Compound; System; Method; Remark; Bader charge of the reacting W atom at the transition state [e]; Bader charge of the reacting C atom at the transition state [e]; Bader charge of the reacting H atom at the transition state [e]
W(110) (clean surface); "reaction Mo(cht)(CO)3 → C10H7MoO3* + H* (by C-H scission; Mo(cht)(CO)3 = tricarbonyl(cycloheptatriene)molybdenum) at a full inhibitor layer of butanal (bound by butanal → C4H7O* + ½ H2; 4.0 per nm²), less one molecule per cell,, 1.48 nm² cell"; r2SCAN+rVV10; the inhibitors move aside, over an unknown barrier; 0.26; -0.30; -0.10